When Li2ThSb2 in P-3m1 is calculated with r2SCAN+rVV10, the density is 6.07 g/cm³, the energy above competing phases is 10 meV/atom and the cohesive energy is 3.94 eV/atom.

We ran r2SCAN+rVV10 on GaTeI in P3m1 and found that its density is 5.16 g/cm³, its energy above competing phases is 19 meV/atom and its cohesive energy is 2.80 eV/atom. As measured, GaTeI (phase not stated) has a density of 4.75 g/cm³.

We ran r2SCAN+rVV10 on K2BaSiTe4 in I-42m and found that its density is 4.37 g/cm³, its energy above competing phases is 23 meV/atom and its cohesive energy is 3.46 eV/atom.

We ran r2SCAN on Ra2Pd2Cd in Immm and found that its density is 8.59 g/cm³, its energy above competing phases is 33 meV/atom, its cohesive energy is 2.88 eV/atom and its states at Fermi level is 0.66 per eV per atom.

When Mo3Ir in Pm-3n is calculated with PBEsol, the density is 13.23 g/cm³ and the states at Fermi level is 1.22 per eV per atom.

When SrHgO2 in R-3m is calculated with r2SCAN, the density is 6.58 g/cm³, the energy above competing phases is -161 meV/atom and the cohesive energy is 3.84 eV/atom.

We ran r2SCAN on SrPbLaF7 in Imm2 and found that its density is 6.28 g/cm³ and its cohesive energy is 5.27 eV/atom.

We ran r2SCAN+rVV10 on Zr5OsSn2 in I4/mcm and found that its density is 8.41 g/cm³, its cohesive energy is 6.24 eV/atom and its states at Fermi level is 0.908 per eV per atom.

We ran r2SCAN on NaLaGeSe4 in Ama2 and found that its density is 4.83 g/cm³, its energy above competing phases is -7 meV/atom and its cohesive energy is 4.03 eV/atom.

When potassium tetraperoxotantalate in I-42m is calculated with r2SCAN, the density is 3.93 g/cm³, the energy above competing phases is 122 meV/atom and the cohesive energy is 4.34 eV/atom.

When PbSc2Br4Cl4 in C2/m is calculated with rev-vdW-DF2, the density is 3.86 g/cm³ and the energy above competing phases is 66 meV/atom.

We ran r2SCAN on Li2BaSi in Pmmn and found that its density is 3.01 g/cm³, its energy above competing phases is -24 meV/atom, its cohesive energy is 2.80 eV/atom and its states at Fermi level is 0.08 per eV per atom. Experiment gives Li2BaSi (Pmmn) a density of 2.99 g/cm³ (X-ray density).

When FeTiTe in F-43m is calculated with r2SCAN, the density is 7.70 g/cm³, the energy above competing phases is 150 meV/atom and the cohesive energy is 4.28 eV/atom.

We ran r2SCAN+rVV10 on La2ZnSb4 in P-4m2 and found that its density is 6.93 g/cm³, its energy above competing phases is -45 meV/atom, its cohesive energy is 3.99 eV/atom and its states at Fermi level is 0.37 per eV per atom.

We ran r2SCAN on LaLuMn2O6 in R3 and found that its density is 7.41 g/cm³, its cohesive energy is 6.13 eV/atom and its states at Fermi level is 0.066 per eV per atom.

We ran r2SCAN+rVV10 on BiSnTe4 in P-3m1 and found that its density is 6.88 g/cm³, its energy above competing phases is 45 meV/atom, its cohesive energy is 2.84 eV/atom and its states at Fermi level is 0.02 per eV per atom.

We ran HSE06 on LiZrTe2 in R-3m and found that its density is 5.91 g/cm³.

We ran r2SCAN on rock-salt boron nitride and found that its density is 3.87 g/cm³, its energy above competing phases is 1936 meV/atom and its cohesive energy is 4.93 eV/atom. In the lab, BN (phase not stated) shows a density of 2.27 g/cm³ (theoretical full density, non-cubic form) and a cohesive energy of 308.48 kcal/mol (single crystal, atomization enthalpy at 298.15 K).

We ran r2SCAN on CaPt3P in P4mm and found that its density is 12.48 g/cm³, its cohesive energy is 5.47 eV/atom and its states at Fermi level is 0.50 per eV per atom.

When KLi4Sb4 in Immm is calculated with r2SCAN+rVV10, the density is 4.40 g/cm³, the energy above competing phases is 91 meV/atom, the cohesive energy is 2.54 eV/atom and the states at Fermi level is 0.22 per eV per atom.

We ran optB88-vdW on TiNbSe3S3 in Pm and found that its density is 4.90 g/cm³ and its states at Fermi level is 0.20 per eV per atom.

We ran PBE on ScMgIn4 in P4/mmm and found that its density is 6.26 g/cm³, its energy above competing phases is 12 meV/atom, its cohesive energy is 2.70 eV/atom and its states at Fermi level is 0.47 per eV per atom.

When AuCdSn in F-43m is calculated with r2SCAN, the density is 10.11 g/cm³, the energy above competing phases is -43 meV/atom, the cohesive energy is 2.78 eV/atom and the states at Fermi level is 0.29 per eV per atom.

When NbHS2 in P63/mmc is calculated with rev-vdW-DF2, the density is 4.35 g/cm³ and the energy above competing phases is -20 meV/atom.